Simulation summary

A 2D form of MoTlOI4 (C2) (2L) was studied in TASK (remark: not the ground state), where its magnetization M equals 0.14 Bohr magnetons per atom.
Within r²SCAN, the RbMgMnCl6 (100) surface (C2) (9.8 Å thick layer) is found to have a magnetization M of 0.44 Bohr magnetons per atom.
The (100) surface of BaMoFeP2 (I-4m2) (3.9 Å film) was studied in GGA-PBEsol, where its magnetization M equals 0.53 Bohr magnetons per atom.
Within vdW-DF2, a (110) film of CoPt2Cu (about 8 Å thick, with Al for the outermost Co) is found to have a magnetization M of 0.29 Bohr magnetons per atom.
the RhNi3 (100) surface (I4/mmm) (7.1 Å thick layer) was studied in HSE (remark: doubtful: the cells may be in different spin or electronic states, so their differences needn't come from the stated change), where its magnetization M equals 0.99 Bohr magnetons per atom.
the Ru3Co2Ni (11-20) surface (P3m1) (7.9 Å thick layer) was studied in DFT-LDA, where its magnetization M equals 0.65 Bohr magnetons per atom.
Within r²SCAN, the UIrSn (10-10) surface (P-62m) (12.6 Å thick layer) is found to have a magnetization M of 0.55 Bohr magnetons per atom.
Within GGA-PBEsol, Tl4Cr2F2I3Cl3 (C2) is found to have a magnetization M of 0.57 Bohr magnetons per atom.
Cu2FeSnS4 (P-42m) was studied in N12, where its magnetization M equals 0.49 Bohr magnetons per atom.
YFeGe (I4/mmm) was studied in DFT-LDA, where its magnetization M equals 0.00 Bohr magnetons per atom.
Within DFT-LDA, a (001) film of RbTiSe2 (about 8 Å thick (on the ordered crystal's own axes)) is found to have a magnetization M of 0.25 Bohr magnetons per atom.
Within GGA-PBEsol, Fe5Sb4 (I4/m) is found to have a magnetization M of 0.82 Bohr magnetons per atom.
Within GGA-PBEsol, the CoCr2Se4 (110) surface (C2/m) (3.4 Å thick layer) (remark: doubtful) is found to have a magnetization M of 0.56 Bohr magnetons per atom.
Within r²SCAN, the Mg4VO5 (001) surface (I4/m) (4.2 Å thick layer) (remark: not the ground state) is found to have a magnetization M of 0.30 Bohr magnetons per atom.
the V2MoO6 (001) surface (P4_2/mnm) (16.5 Å thick layer) was studied in HSEsol, where its magnetization M equals 0.44 Bohr magnetons per atom.
the FeCo5Ni12 (100) surface (Cmmm) (10.4 Å thick layer) was studied in GGA-PBEsol, where its magnetization M equals 1.08 Bohr magnetons per atom.
Within GGA-PBEsol, the Mn3Fe3Co (11-20) surface (R3m) (3.6 Å thick layer) (remark: not the ground state; doubtful) is found to have a magnetization M of 1.86 Bohr magnetons per atom.
the Zr2VC (10-10) surface (P6_3/mmc) (11.1 Å thick layer) was studied in GGA-PBEsol (remark: doubtful: the cells may differ in a second way, such as a distortion that only some of them made, so their differences needn't come from the stated change), where its magnetization M equals 0.15 Bohr magnetons per atom.
the FeCo3Ga2 (101) surface (P4/mmm) (10.8 Å thick layer) was studied in HSE, where its magnetization M equals 1.28 Bohr magnetons per atom.
Within TASK, MnRu3Ir2 (P2/m) is found to have a magnetization M of 0.34 Bohr magnetons per atom.
Y2FeIrGa4 (Amm2) was studied in HSE (remark: not the ground state), where its magnetization M equals 0.35 Bohr magnetons per atom.
Within r²SCAN, the FeCo2Pt5Ni2 (110) surface (P4/mmm) (3.8 Å thick layer) is found to have a magnetization M of 1.20 Bohr magnetons per atom.
Within r2SCAN+rVV10, In2MnZr2S6 (C2/m) (remark: not the ground state) is found to have a magnetization M of 0.45 Bohr magnetons per atom.
Fe2Ir4Pt3 (C2/m) was studied in DFT-LDA (remark: not the ground state), where its magnetization M equals 0.57 Bohr magnetons per atom.